| Crystal | Symmetry | System | Functional | Remark | Result |
|---|---|---|---|---|---|
| HfZrGe2O8 | I-4m2 | holes | HSE06 + SOC | - | thermopower S with 1e+18 carriers/cm³ at 600 K 816 uV/K; thermopower S with 1e+19 carriers/cm³ at 600 K 617 uV/K; thermopower S with 1e+20 carriers/cm³ at 600 K 420 uV/K; thermopower S with 1e+21 carriers/cm³ at 600 K 226 uV/K |
| MgV₅O₁₀ | P1 | - | r²SCAN+U | - | V/N 10.9 Å³/atom |
| Ba₂SnTe₃ | C2/c | - | r²SCAN + SOC | - | thermoelectric power of the undoped crystal along its lowest-resistivity direction at 900 K -1022 uV/K; intrinsic Seebeck coefficient along the second most conductive axis at 900 K -752 uV/K; intrinsic thermopower along the third most conductive direction at 900 K -369 uV/K |
| Sr2Ca2BiSbO | I4mm | - | r²SCAN + SOC | The undoped crystal's own electrons and holes change the coefficient by 10 μV/K or more up to 10¹⁸ per cm³ at 900 K, and the second set's often at heavier doping and lower temperature too. Those values hang on the gap, and on giving electrons and holes the same relaxation time. r2SCAN usually makes a gap too narrow. HSE06 gives these bands a gap of 0.90 eV | intrinsic carrier density at 600 K 1.6e+16 per cm³; intrinsic carrier density at 900 K 3.4e+17 per cm³ |
| β-lanthanum disulfide | - | for T = 300 K | r2SCAN meta-GGA | - | median mean free path (MFP) of heat-conducting phonons 24 nm; median vg of heat-carrying phonons 2.6 km s⁻¹; median phonon scattering time for heat-carrying modes 8.9 ps |
| ordered MgSnAs₁.₅P₀.₅ | C2 | - | r2SCAN meta-GGA | signs depend on the cell's orientation | SHG coefficient d16 72.1 pm/V; SHG coefficient d23 -66.5 pm/V; SHG coefficient d14 -57.4 pm/V; SHG coefficient d22 -0.29 pm/V |
| Na₂W₄O₁₃ (sodium tetratungstate) | C2/m | - | r²SCAN + SOC | - | Seebeck coefficient at zero doping and 900 K with 1/τ(E) ∝ DOS(E) -899 uV/K |
| SrLaMnTaO₆ | Pc | - | r²SCAN+U | - | mean vibrational wavenumber of the Sr sublattice 137 cm^-1; mean vibrational wavenumber of the La sublattice 126 cm^-1; mean vibrational wavenumber of the Mn sublattice 197 cm^-1; mean vibrational wavenumber of the Ta sublattice 179 cm^-1; mean vibrational wavenumber of the O sublattice 394 cm^-1 |
| half-Heusler ScPtSb | F4̄3m | - | r2SCAN meta-GGA | signs depend on the cell's orientation | linear electrooptic coefficient r41 (electronic only) 6.86 pm/V |
| BaMnAlF7 | C2/c | - | r²SCAN+U | - | largest phonon frequency in the Brillouin zone 685 cm^-1; highest longitudinal-optic mode frequency at the Brillouin zone centre 685 cm^-1; average phonon wavenumber 286 cm^-1; Debye temperature from the mean phonon frequency 548 K; maximum phonon gap width Δω_max 74 cm^-1; ZPE 53.1 meV per atom |
| Ho(TeO₃)Cl | Pnma | - | r2SCAN meta-GGA | - | average on-site IFC (Ho) 225 N/m; average on-site IFC (Te) 507 N/m; average on-site IFC (Cl) 47 N/m; average on-site IFC (O) 231 N/m |
| La₂NiPt₃Si₄ | P4̄m2 | - | r2SCAN meta-GGA | - | relative increase in electrical resistivity with temperature at room temperature 0.35 % per K; electrical resistivity at 77 K 9.7 micro-ohm cm; electrical resistivity ρ at room temperature of a 8 nm wire oriented along the most favourable of the three axes 48 micro-ohm cm; current-weighted average electron MFP ⟨ℓ⟩ at room temperature 3.2 nm; transport relaxation time τtr (Drude model, 300 K) 5.2 fs; electronic thermal conductivity κe at room temperature estimated using the Wiedemann-Franz law 15 W/mK |
| Cu₄SnP₁₀ | R3m | conduction-band electrons | r²SCAN + SOC | The undoped crystal's own electrons and holes change the coefficient by 10 μV/K or more up to 10¹⁹ per cm³ at 900 K, and the second set's often at heavier doping and lower temperature too. Those values hang on the gap, and on giving electrons and holes the same relaxation time. r2SCAN usually makes a gap too narrow. HSE06 gives these bands a gap of 1.04 eV | thermopower S with 1e+18 carriers/cm³ at 600 K -482 uV/K; thermopower S with 1e+19 carriers/cm³ at 600 K -304 uV/K; thermopower S with 1e+20 carriers/cm³ at 600 K -164 uV/K; thermopower S with 1e+21 carriers/cm³ at 600 K -68 uV/K |
| Cs₂FeO₄ (cesium ferrate(VI)) | Pnma | - | r²SCAN+U | - | average on-site IFC (Cs) 35 N/m; average on-site IFC (Fe) 792 N/m; average on-site IFC (O) 220 N/m |
| Cs3ZnBr5 | I4/mcm | - | r²SCAN and r²SCAN+rVV10 | - | ε(0) 5.7 |
| LaY₂N₃ | C2/m | hole carriers | r²SCAN + SOC | The undoped crystal's own electrons and holes change the coefficient by 10 μV/K or more up to 10¹⁸ per cm³ at 600 K and up to 10¹⁹ at 900 K, and the second set's often at heavier doping and lower temperature too. Those values, of which some even have their sign reversed, hang on the gap, and on giving electrons and holes the same relaxation time. r2SCAN usually makes a gap too narrow. HSE06 gives these bands a gap of 1.04 eV | thermopower S with 1e+18 carriers/cm³ at room temperature 609 uV/K; thermopower S with 1e+19 carriers/cm³ at room temperature 412 uV/K; thermopower S with 1e+20 carriers/cm³ at room temperature 229 uV/K; thermopower S with 1e+21 carriers/cm³ at room temperature 94 uV/K |
| CdI2-type zirconium diselenide | - | conduction-band electrons | r²SCAN + SOC | The undoped crystal's own electrons and holes change the coefficient by 10 μV/K or more up to 10¹⁹ per cm³ at 600 K and up to 10¹⁹ at 900 K, and the second set's often at heavier doping and lower temperature too. Those values hang on the gap, and on giving electrons and holes the same relaxation time. r2SCAN usually makes a gap too narrow. HSE06 gives these bands a gap of 0.80 eV | maximum S²σ/τ at room temperature for abs(S) ≥ 100 μV/K 19 ×10¹⁰ W/(m K² s) |
| SrSb₂O₆ (strontium metaantimonate) | P6₃/mcm | for T = 300 K | r2SCAN meta-GGA | - | median group velocity of heat-carrying phonons along the direction of highest thermal conductivity 2.3 km s⁻¹; median phonon lifetime (heat-carrying modes, κ_max direction) 17 ps |
| Sr₅Sn₂P₆ | Pbam | for T = 600 K | r²SCAN+rVV10 | - | median mean free path (MFP) of heat-conducting phonons 16 nm; median vg of heat-carrying phonons 2.4 km s⁻¹; median phonon scattering time for heat-carrying modes 6.0 ps |
| CaLaAgF₆ | P3 | - | r2SCAN meta-GGA | - | mean vibrational wavenumber of the Ag sublattice 76 cm^-1; mean vibrational wavenumber of the Ca sublattice 206 cm^-1; mean vibrational wavenumber of the La sublattice 150 cm^-1; mean vibrational wavenumber of the F sublattice 257 cm^-1 |
| Ce₃(BO₃)₂Cl₃ | P6₃/m | - | r²SCAN+U | - | √⟨u_c²⟩ of Ce at 298 K 0.111 Å; rms displacement of Ce perpendicular to c at 298 K 0.081 Å; √⟨u_c²⟩ of B at 298 K 0.087 Å; rms displacement of B perpendicular to c at 298 K 0.081 Å; √⟨u_c²⟩ of O at 298 K 0.136 Å; rms displacement of O perpendicular to c at 298 K 0.100 Å |
| BiNiB₃O₇ | Aem2 | - | r²SCAN+U | - | specific heat capacity at constant volume cV (T = 298 K) 0.419 J/(g K) |
| SrMoO₄ (strontium molybdate) | Cmcm | conduction-band electrons | r²SCAN + SOC | - | thermopower S with 1e+18 carriers/cm³ at room temperature -555 uV/K; thermopower S with 1e+19 carriers/cm³ at room temperature -358 uV/K; thermopower S with 1e+20 carriers/cm³ at room temperature -172 uV/K; thermopower S with 1e+21 carriers/cm³ at room temperature -51 uV/K |
| La₃Ir₂B₂N₃ | I4/mmm | - | r2SCAN meta-GGA | - | plasma frequency along the a axis 3.5 eV; Drude plasma energy ħω_p in the c direction 2.5 eV |